transition-state theory with Eckart tunneling on r2SCAN-D4//ωB97X-D3(BJ) predicts that the gas-phase oxidative addition Pt(acac)2 + CH3OH → PtH(CH3O)(acac)2 (acac: acetylacetonate) (remark: the same calculation in ωB97M-V missed its lab check on rates; may be far slower at low pressure) has a log₁₀ of the rate coefficient in cm³ molecule⁻¹ s⁻¹ at 100 °C in the high-pressure limit of -36.3, a log₁₀ of the rate coefficient in cm³ molecule⁻¹ s⁻¹ at 200 °C in the high-pressure limit of -31.7, a log₁₀ of the rate coefficient in cm³ molecule⁻¹ s⁻¹ at 300 °C in the high-pressure limit of -28.5 and a log₁₀ of the rate coefficient in cm³ molecule⁻¹ s⁻¹ at 400 °C in the high-pressure limit of -26.3.

transition-state theory with Eckart tunneling on PBE0-D3(BJ)//ωB97X-D3(BJ) predicts that the gas-phase oxidative addition RuCl2(CO)2 + HI → RuHCl2I(CO)2 (remark: the same calculation in ωB97M-V missed its lab check on rates; one step's saddle wasn't found in DFT; may be far slower at low pressure) has a log₁₀ of the rate coefficient in cm³ molecule⁻¹ s⁻¹ at 100 °C in the high-pressure limit of -22.8, a log₁₀ of the rate coefficient in cm³ molecule⁻¹ s⁻¹ at 200 °C in the high-pressure limit of -20.7, a log₁₀ of the rate coefficient in cm³ molecule⁻¹ s⁻¹ at 300 °C in the high-pressure limit of -19.3 and a log₁₀ of the rate coefficient in cm³ molecule⁻¹ s⁻¹ at 400 °C in the high-pressure limit of -18.3.

transition-state theory with Eckart tunneling on ωB97M-V//ωB97X-D3(BJ) predicts that the gas-phase protolysis Al(CH3)(OH)2 + H2O → Al(OH)3 + CH4 (remark: this method missed its lab check on rates) has a log₁₀ of the rate coefficient in cm³ molecule⁻¹ s⁻¹ at 100 °C in the high-pressure limit of -13.8, a log₁₀ of the rate coefficient in cm³ molecule⁻¹ s⁻¹ at 200 °C in the high-pressure limit of -13.7, a log₁₀ of the rate coefficient in cm³ molecule⁻¹ s⁻¹ at 300 °C in the high-pressure limit of -13.7 and a log₁₀ of the rate coefficient in cm³ molecule⁻¹ s⁻¹ at 400 °C in the high-pressure limit of -13.6.

transition-state theory with Eckart tunneling on PBE0-D3(BJ)//ωB97X-D3(BJ) gives the gas-phase ligand exchange MoHCp(CO)3 + SiH3N(CH3)2 → Mo(N(CH3)2)Cp(CO)3 + SiH4 (remark: not checked against measurements; part of the path wasn't followed, so the barrier may be higher) a log₁₀ of the rate coefficient in cm³ molecule⁻¹ s⁻¹ at 100 °C in the high-pressure limit of -49.9, a log₁₀ of the rate coefficient in cm³ molecule⁻¹ s⁻¹ at 200 °C in the high-pressure limit of -42.8, a log₁₀ of the rate coefficient in cm³ molecule⁻¹ s⁻¹ at 300 °C in the high-pressure limit of -38.2 and a log₁₀ of the rate coefficient in cm³ molecule⁻¹ s⁻¹ at 400 °C in the high-pressure limit of -34.9.

transition-state theory with Eckart tunneling on PW6B95-D3(BJ)//ωB97X-D3(BJ) gives the vapor-phase protolysis InCp + N$_2$H$_4$ → In(NH$_2$NH) + C5H6 (remark: the same calculation in ωB97M-V missed its lab check on rates) a log₁₀ of the rate coefficient in cm³ molecule⁻¹ s⁻¹ at 100 °C in the high-pressure limit of -29.5, a log₁₀ of the rate coefficient in cm³ molecule⁻¹ s⁻¹ at 200 °C in the high-pressure limit of -26.1, a log₁₀ of the rate coefficient in cm³ molecule⁻¹ s⁻¹ at 300 °C in the high-pressure limit of -23.9 and a log₁₀ of the rate coefficient in cm³ molecule⁻¹ s⁻¹ at 400 °C in the high-pressure limit of -22.3.

transition-state theory with Eckart tunneling on r2SCAN-D4//ωB97X-D3(BJ) gives the gas-phase reaction HfCp2Cl2 + cyclo[CH2SiH2CH2SiH2] → Hf(CH2SiH2CH2SiH2Cl)Cp2Cl (second reactant: a molecular model of a carbosilane ring of two Si; surface modeled: a low-k organosilicate) (remark: not checked against measurements; another of the model's groups binds in the highest saddle, which may lie too low) a log₁₀ of the rate coefficient in cm³ molecule⁻¹ s⁻¹ at 100 °C in the high-pressure limit of -35.1, a log₁₀ of the rate coefficient in cm³ molecule⁻¹ s⁻¹ at 200 °C in the high-pressure limit of -31.1, a log₁₀ of the rate coefficient in cm³ molecule⁻¹ s⁻¹ at 300 °C in the high-pressure limit of -28.5 and a log₁₀ of the rate coefficient in cm³ molecule⁻¹ s⁻¹ at 400 °C in the high-pressure limit of -26.6.

transition-state theory with Eckart tunneling on CCSD(T)//ωB97X-D3(BJ) predicts that the gas-phase ligand-exchange reaction Ga(CH$_3$)$_3$ + SiF$_4$ → Ga(CH$_3$)$_2$F + SiF$_3$CH$_3$ (remark: not checked against measurements; its basis overbinds saddles with such heavy atoms, so the barrier is probably too low) has a log₁₀ of the rate coefficient in cm³ molecule⁻¹ s⁻¹ at 100 °C in the high-pressure limit of -27.2, a log₁₀ of the rate coefficient in cm³ molecule⁻¹ s⁻¹ at 200 °C in the high-pressure limit of -24.5, a log₁₀ of the rate coefficient in cm³ molecule⁻¹ s⁻¹ at 300 °C in the high-pressure limit of -22.7 and a log₁₀ of the rate coefficient in cm³ molecule⁻¹ s⁻¹ at 400 °C in the high-pressure limit of -21.4.

transition-state theory with Eckart tunneling on PW6B95-D3(BJ)//ωB97X-D3(BJ) gives the gas-phase oxidative addition Rh(hfac)(CO)$_2$ + CH$_4$ → RhH(hfac)(CH$_3$)(CO)$_2$ (hfac: hexafluoroacetylacetonate) (remark: the same calculation in ωB97M-V missed its lab check on rates; may be far slower at low pressure) a log₁₀ of the rate coefficient in cm³ molecule⁻¹ s⁻¹ at 100 °C in the high-pressure limit of -35.8, a log₁₀ of the rate coefficient in cm³ molecule⁻¹ s⁻¹ at 200 °C in the high-pressure limit of -30.8, a log₁₀ of the rate coefficient in cm³ molecule⁻¹ s⁻¹ at 300 °C in the high-pressure limit of -27.5 and a log₁₀ of the rate coefficient in cm³ molecule⁻¹ s⁻¹ at 400 °C in the high-pressure limit of -25.2.

transition-state theory with Eckart tunneling on CCSD(T)//ωB97X-D3(BJ) gives SiH$_3$N(CH$_3$)$_2$ + PH$_3$ → PH$_2$SiH$_3$ + HN(CH$_3$)$_2$ (gas-phase protonolysis) (remark: the same calculation in ωB97M-V missed its lab check on rates) a log₁₀ of the rate coefficient in cm³ molecule⁻¹ s⁻¹ at 100 °C in the high-pressure limit of -32.7, a log₁₀ of the rate coefficient in cm³ molecule⁻¹ s⁻¹ at 200 °C in the high-pressure limit of -28.7, a log₁₀ of the rate coefficient in cm³ molecule⁻¹ s⁻¹ at 300 °C in the high-pressure limit of -26.0 and a log₁₀ of the rate coefficient in cm³ molecule⁻¹ s⁻¹ at 400 °C in the high-pressure limit of -24.1.

transition-state theory with Eckart tunneling on r2SCAN-D4//ωB97X-D3(BJ) predicts that the gas-phase protolysis Al(CH3)2Cl + CH3SH → Al(CH3S)(CH3)Cl + CH4 (remark: the same calculation in ωB97M-V missed its lab check on rates) has a log₁₀ of the rate coefficient in cm³ molecule⁻¹ s⁻¹ at 100 °C in the high-pressure limit of -14.5, a log₁₀ of the rate coefficient in cm³ molecule⁻¹ s⁻¹ at 200 °C in the high-pressure limit of -14.5, a log₁₀ of the rate coefficient in cm³ molecule⁻¹ s⁻¹ at 300 °C in the high-pressure limit of -14.4 and a log₁₀ of the rate coefficient in cm³ molecule⁻¹ s⁻¹ at 400 °C in the high-pressure limit of -14.4.

transition-state theory with Eckart tunneling on r2SCAN-D4//ωB97X-D3(BJ) predicts that the gas-phase ligand exchange W(CH3)6 + SiH3N(CH3)2 → W(N(CH3)2)(CH3)5 + SiH3CH3 (remark: not checked against measurements) has a log₁₀ of the rate coefficient in cm³ molecule⁻¹ s⁻¹ at 100 °C in the high-pressure limit of -40.5, a log₁₀ of the rate coefficient in cm³ molecule⁻¹ s⁻¹ at 200 °C in the high-pressure limit of -35.8, a log₁₀ of the rate coefficient in cm³ molecule⁻¹ s⁻¹ at 300 °C in the high-pressure limit of -32.8 and a log₁₀ of the rate coefficient in cm³ molecule⁻¹ s⁻¹ at 400 °C in the high-pressure limit of -30.6.

transition-state theory with Eckart tunneling on PBE0-D3(BJ)//ωB97X-D3(BJ) gives the gas-phase abstraction Co(EtCp)2 + H → Co(cyclo[C(CH2CH2)CHCHCHCH])(EtCp) + H2 (remark: not checked against measurements) a log₁₀ of the rate coefficient in cm³ molecule⁻¹ s⁻¹ at 100 °C in the high-pressure limit of -14.4, a log₁₀ of the rate coefficient in cm³ molecule⁻¹ s⁻¹ at 200 °C in the high-pressure limit of -13.6, a log₁₀ of the rate coefficient in cm³ molecule⁻¹ s⁻¹ at 300 °C in the high-pressure limit of -13.1 and a log₁₀ of the rate coefficient in cm³ molecule⁻¹ s⁻¹ at 400 °C in the high-pressure limit of -12.7.

transition-state theory with Eckart tunneling on PBE0-D3(BJ)//ωB97X-D3(BJ) predicts that the protolysis of Hf(N(CH$_3$)$_2$)4 by N$_2$H$_4$ in the gas phase, giving Hf(N(CH$_3$)$_2$)3(NH$_2$NH) and HN(CH$_3$)$_2$ (remark: the same calculation in ωB97M-V missed its lab check on rates; overstated, as the saddle lies below the reactants) has a log₁₀ of the rate coefficient in cm³ molecule⁻¹ s⁻¹ at 100 °C in the high-pressure limit of -13.5, a log₁₀ of the rate coefficient in cm³ molecule⁻¹ s⁻¹ at 200 °C in the high-pressure limit of -13.9, a log₁₀ of the rate coefficient in cm³ molecule⁻¹ s⁻¹ at 300 °C in the high-pressure limit of -14.1 and a log₁₀ of the rate coefficient in cm³ molecule⁻¹ s⁻¹ at 400 °C in the high-pressure limit of -14.2.

transition-state theory with Eckart tunneling on r2SCAN-D4//ωB97X-D3(BJ) predicts that MoCl$_2$I$_3$ + HI → MoClI$_4$ + HCl (gas-phase protonolysis) (remark: the same calculation in ωB97M-V missed its lab check on rates) has a log₁₀ of the rate coefficient in cm³ molecule⁻¹ s⁻¹ at 100 °C in the high-pressure limit of -17.4, a log₁₀ of the rate coefficient in cm³ molecule⁻¹ s⁻¹ at 200 °C in the high-pressure limit of -16.7, a log₁₀ of the rate coefficient in cm³ molecule⁻¹ s⁻¹ at 300 °C in the high-pressure limit of -16.3 and a log₁₀ of the rate coefficient in cm³ molecule⁻¹ s⁻¹ at 400 °C in the high-pressure limit of -15.9.

transition-state theory with Eckart tunneling on r2SCAN-D4//ωB97X-D3(BJ) (ωB97X-V for some structures) gives the gas-phase insertion RuOF4 + SiF2 → RuO(SiF3)F3 (remark: the same calculation in ωB97M-V missed its lab check on rates; overstated, as the saddle lies below the reactants; may be far slower at low pressure) a log₁₀ of the rate coefficient in cm³ molecule⁻¹ s⁻¹ at 100 °C in the high-pressure limit of -12.4, a log₁₀ of the rate coefficient in cm³ molecule⁻¹ s⁻¹ at 200 °C in the high-pressure limit of -12.8, a log₁₀ of the rate coefficient in cm³ molecule⁻¹ s⁻¹ at 300 °C in the high-pressure limit of -13.0 and a log₁₀ of the rate coefficient in cm³ molecule⁻¹ s⁻¹ at 400 °C in the high-pressure limit of -13.1.

transition-state theory with Eckart tunneling on ωB97M-V//ωB97X-D3(BJ) predicts that the gas-phase protolysis Ta(CH3O)5 + HI → Ta(CH3O)4I + CH3OH (remark: this method missed its lab check on rates; a lower saddle may exist; overstated, as the saddle lies below the reactants) has a log₁₀ of the rate coefficient in cm³ molecule⁻¹ s⁻¹ at 100 °C in the high-pressure limit of -12.3, a log₁₀ of the rate coefficient in cm³ molecule⁻¹ s⁻¹ at 200 °C in the high-pressure limit of -12.7, a log₁₀ of the rate coefficient in cm³ molecule⁻¹ s⁻¹ at 300 °C in the high-pressure limit of -12.9 and a log₁₀ of the rate coefficient in cm³ molecule⁻¹ s⁻¹ at 400 °C in the high-pressure limit of -13.1.